Simulation summary

With HSE06+SOC, we obtain for holes in Ag3WO3F3 (R3) a highest power factor over relaxation time (300 K) of 15 ×10¹⁰ W/(m K² s), a highest power factor over relaxation time (600 K) of 24 ×10¹⁰ W/(m K² s) and a highest power factor over relaxation time (900 K) of 24 ×10¹⁰ W/(m K² s). With r2SCAN, we obtain for Mg4As2O (I4/mmm) (remark: without LO-TO splitting) a highest zone-center phonon of 517 cm-1.